First-principles data

Calculations on a hafnium–carbon defect pair (HfZr–CO) in monoclinic zirconia (space group P2$_{1}$/c, no. 14) (charge +3, spin 1/2, on the O site with 3 Zr at a mean 2.09 Å, about C1 symmetry, nucleus: Zr with 7 O at 2.09 to 2.23 Å, 2.92 Å from the atom with the most spin) with DD-PBE0 on HSE06 geometries (remark: the isotropic part lacks core polarization) yield an axial ⁹¹Zr hyperfine coupling b (A∥ = a + 2b) of -1.88 MHz.